When AlB2-type plutonium diboride (+2% uniaxial strain parallel to [0001]) is calculated with PBEsol (remark: not the ground state), the mean ε_trans is -0.510 %.